DD-RSH-CAM predicts that Sn on Ga's site in Ga3AlP4 [P-43m] (an ordered alloy) (remark: this charge state isn't settled) has a distance from the Sn atom to its nearest neighbour, P (charge +1) of 2.48 Å, a displacement of the Sn atom from the lattice site (charge +1) of 0.00 Å, a distance from the Sn atom to its nearest neighbour, P (charge 0) of 2.48 Å and a displacement of the Sn atom from the lattice site (charge 0) of 0.03 Å.